DFT-r2SCAN predicts that Cs8TeSe3 (I4/mmm) has a bulk modulus of 13 GPa.
r2SCAN+rVV10 predicts that the (101) Cu$_3$AsTe$_4$ surface (Cm, no. 8) has a surface energy of 0.40 J/m2.
DFT-r2SCAN gives BaSr$_7$Ti$_4$Tc$_4$O$_{24}$ (P4/mmm, no. 123) a largest atomic moment of 1.43 μB, a magnetisation of 0.00 T and a lead of parallel spins over the best other order of -408 meV per magnetic atom.
PBEsol+DMFT at 600 K with a fixed double counting, paramagnetic gives Ni$_2$Pd$_2$PtAg (P4/mmm, no. 123) (double counting: fixed, bands: pbesol, kelvin: 600) a paramagnet's gap by DMFT of 0.0 eV, a mass enhancement by DMFT of 1.72, an electronic heat capacity coefficient γ by DMFT, per formula unit of 47.0 mJ/(mol K²), a paramagnet's largest lasting local moment along one axis by DMFT of 0.43 μB and a largest instantaneous local moment along one axis by DMFT of 1.07 μB.
r2SCAN+rVV10 predicts that the (11$\bar{2}$4) CaAuSb surface (P6$_3$/mmc, no. 194) has a surface energy of 0.77 J/m2.
r2SCANh gives LaNbO$_4$ (P2$_1$/c, no. 14) a formation energy of -3.36 eV/atom.
DFT-r2SCAN predicts that YCu$_2$Si (Pnma, no. 62) has a formation energy of -0.45 eV/atom.
DFT-r2SCAN predicts that NbCrGe (P-62m) has a net magnetic moment of 0.79 μB/atom.